First-principles data

r²SCAN+rVV10//rev-vdW-DF2 predicts that the reaction MoCl5* + Si* → MoCl4* + SiCl* on Si-terminated Mo3Si(110) precovered with 8.9 Si per nm² (1.35 nm² cell) (remark: the same calculation in rev-vdW-DF2 missed its lab check on clean surfaces' barriers; it may split as it lands) has an activation energy relative to the separately adsorbed reactants of 0.91 eV. RPBE//rev-vdW-DF2 predicts that the reaction Hf(NH)Cl3* + H* → Hf(NH)Cl2* + HCl* on Hf/N-terminated HfN(100) (remark: freeing the products takes more than this barrier; the path's real top is probably higher; only an estimate, as no saddle converged; a reactant or product has no intact minimum) has an activation energy relative to the separately adsorbed reactants of 3.14 eV. RPBE//rev-vdW-DF2 gives the RuCl2(CO)3* + AlCl2* → RuCl(CO)3* + AlCl3* step on the (110) surface of RuAl with mixed Al/Ru termination (remark: the saddle has no imaginary mode on a rigid slab) an activation energy relative to the separately adsorbed reactants of 0.36 eV. optB88-vdW//rev-vdW-DF2 predicts that H$_{2}$O$_{2}$* + O* → OOH* + OH* on Mo(110) predosed to 10.7 O per nm² (A = 1.12 nm²) (remark: the same calculation in rev-vdW-DF2 missed its lab check on clean surfaces' barriers; an adsorbed state may be short-lived; the layer has a lower arrangement that the search missed; the layer rearranges into a higher form than its reference, and a lower one may exist; only an estimate, as no saddle converged) has an activation energy relative to the separately adsorbed reactants of 0.54 eV. optB88-vdW//rev-vdW-DF2 predicts that the reaction Ru(chd)(CO)3* + O* → Ru(CO)3* + cyclo[CH(O)CH2CH2CHCHCH]* on Ru(10-15) (chd: 1,3-cyclohexadiene) (remark: the same calculation in rev-vdW-DF2 missed its lab check; the barrier may be far too high, as the path may not begin at the reactant's lowest pose; only an estimate, as no saddle converged) has an activation energy relative to the separately adsorbed reactants of 2.84 eV. r²SCAN+rVV10//rev-vdW-DF2 gives conversion of surface-bound cyclo[CH(O)CHCHCHCH] to cyclo[CCHCH(O)CHCH] by O adatoms, with OH* as co-product, on Rh(100) (remark: the same calculation in rev-vdW-DF2 missed its lab check) an activation energy relative to the separately adsorbed reactants of 1.54 eV. RPBE//rev-vdW-DF2 gives the reaction MoH2* + H* → MoH* + H2* on Si-terminated Mo5Si3(110) (remark: a much lower path may exist) an activation energy relative to the separately adsorbed reactants of 1.93 eV. r²SCAN+rVV10//rev-vdW-DF2 gives the surface reaction Al(CH$_{3}$)$_{2}$Cl(ads) + NiCl$_{2}$(ads) → Al(CH$_{3}$)$_{2}$Cl$_{2}$(ads) + NiCl(ads) on Al-terminated NiAl(100) (remark: the same calculation in rev-vdW-DF2 missed its lab check; only an estimate, as no saddle converged; further bonds break past the saddle; the top lies below the separated reactants or products) an activation energy relative to the separately adsorbed reactants of 0.33 eV. RPBE//rev-vdW-DF2 gives the reaction Ir(EtCp)(cod)* + O* → Ir(EtCp)* + cyclo[CH(O)CH2CH2CHCHCH2CH2CH]* on Ir(111) precovered with 5.0 O per nm² (1.61 nm² cell, cod: 1,5-cyclooctadiene) (remark: DFT didn't follow the whole path) an activation energy relative to the separately adsorbed reactants of 2.47 eV. optB88-vdW//rev-vdW-DF2 predicts that the reaction Ni(iPr-amd)2* + H* → Ni(iPr-amd)* + HiPr-amd* on Ni/Si-terminated NiSi(111) precovered with 2.6 H per nm² (1.54 nm² cell, HiPr-amd: N,N'-diisopropylacetamidine, iPr-amd: N,N'-diisopropylacetamidinate) (remark: the same calculation in rev-vdW-DF2 missed its lab check on clean surfaces' barriers; the layer rearranges into a higher form than its reference, and a lower one may exist; a lower path may have been missed) has an activation energy relative to the separately adsorbed reactants of 0.73 eV. RPBE//rev-vdW-DF2 predicts that the reaction MoF$_{6}$* + SiCl$_{3}$* → MoF$_{5}$* + SiCl$_{3}$F* on Mo/Si-terminated tetragonal MoSi$_{2}$(110) (remark: DFT didn't follow the whole path) has an activation energy relative to the separately adsorbed reactants of 0.73 eV. rev-vdW-DF2 predicts that the reaction Ti(NH2)Cp2* + H* → Ti(NH2)(Cp)* + CpH* on N/Ti-terminated TiN(100) (remark: this method missed its lab check; the saddle is only one stage's, and another may be higher; the barrier may be far too high, as the path may not begin at the reactant's lowest pose; DFT didn't follow the whole path) has an activation energy relative to the separately adsorbed reactants of 0.99 eV. rev-vdW-DF2 predicts that the reaction Ni(CH$_{2}$CHCH$_{2}$)* + H* → Ni* + CH$_{3}$CHCH$_{2}$* on Ni(111) (remark: this method missed its lab check; the saddle is only one stage's, and another may be higher; DFT didn't follow the whole path) has an activation energy relative to the separately adsorbed reactants of 0.79 eV. r²SCAN+rVV10//rev-vdW-DF2 predicts that the reaction H2* + Cl* → HCl* + H* on Si-terminated PtSi(011) (axes b < a < c) precovered with 6.3 Cl per nm² (1.58 nm² cell) (remark: the same calculation in rev-vdW-DF2 missed its lab check on clean surfaces' barriers; the layer rearranges into a higher form than its reference, and a lower one may exist) has an activation energy relative to the separately adsorbed reactants of 0.69 eV. rev-vdW-DF2 predicts that the reaction ZrBr$_{4}$* + SiCl$_{3}$* → ZrBr$_{3}$* + SiBrCl$_{3}$* on ZrSi$_{2}$(021) with Si termination (axis convention c < a < b) (remark: this method missed its lab check; close to its periodic image, so may depend on the cell's size; only an estimate, as no saddle converged; further bonds break past the saddle) has an activation energy relative to the separately adsorbed reactants of 1.34 eV. r²SCAN+rVV10//rev-vdW-DF2 gives the reaction Pt(cod)* + O* → Pt(cyclo[CH2CH2CHCHCH2CHCHCH])* + OH* on Pt(111) (cod: 1,5-cyclooctadiene) (remark: the same calculation in rev-vdW-DF2 missed its lab check) an activation energy relative to the separately adsorbed reactants of 1.39 eV. optB88-vdW//rev-vdW-DF2 predicts that the reaction TiCpCl3* + H* → TiCl3* + CpH* on Si/Ti-terminated C54-TiSi2(131) (axes a < b < c) (remark: the same calculation in rev-vdW-DF2 missed its lab check; the saddle is only one stage's, and another may be higher; DFT didn't follow the whole path) has an activation energy relative to the separately adsorbed reactants of 1.66 eV. rev-vdW-DF2 predicts that the reaction NH$_{3}$* + I* → NH$_{2}$* + HI* on Al/Cu-terminated θ-CuAl$_{2}$(101) (remark: this method missed its lab check; only an estimate, as no saddle converged) has an activation energy relative to the separately adsorbed reactants of 1.61 eV. RPBE//rev-vdW-DF2 gives the reaction SiCH3* + H* → CH4* + Si* on Si/Ti-terminated Ti5Si3(0001) (remark: the program warned about an electronic state; a stray imaginary mode, so a lower structure may lie near; a lower path, on which other bonds change too, may exist; a much lower path may exist) an activation energy relative to the separately adsorbed reactants of 3.72 eV. RPBE//rev-vdW-DF2 gives the Langmuir–Hinshelwood step SiCH3* + H* → CH4* + Si* on Co/Si-terminated CoSi2(110) an activation energy relative to the separately adsorbed reactants of 2.11 eV. rev-vdW-DF2 gives Me-amd* + H$_{2}$O* → HMe-amd* + OH* on the Co(0001) surface (HMe-amd: N,N'-dimethylacetamidine, Me-amd: N,N'-dimethylacetamidinate) (remark: this method missed its lab check) an activation energy relative to the separately adsorbed reactants of 0.26 eV. optB88-vdW//rev-vdW-DF2 gives the reaction ZrCp2Cl2* + AlCl3* → ZrCp2Cl* + AlCl4* on Al-terminated D023-ZrAl3(110) (remark: the same calculation in rev-vdW-DF2 missed its lab check; a lower minimum lies just before the saddle; only an estimate, as no saddle converged; further bonds break past the saddle) an activation energy relative to the separately adsorbed reactants of 0.46 eV. rev-vdW-DF2 predicts that the reaction Al(N(CH3)2)2* + CuI* → Al(N(CH3)2)2I* + Cu* on Al/Cu-terminated η2-CuAl(001) (axes b < c < a) (remark: this method missed its lab check) has an activation energy relative to the separately adsorbed reactants of 0.79 eV. rev-vdW-DF2 gives the reaction Si3H8* + Cl* → SiH3SiH2SiH2* + HCl* on Ru/Si-terminated CsCl-type RuSi(110) precovered with 7.2 Cl per nm² (0.97 nm² cell) (remark: this method missed its lab check on clean surfaces' barriers; the surface itself rearranges; the layer rearranges into a higher form than its reference, and a lower one may exist; it may split as it lands; the barrier may be too high, as the path starts above the reactants' lowest state; the barrier may be too low, as DFT didn't follow the whole path) an activation energy relative to the separately adsorbed reactants of 2.54 eV.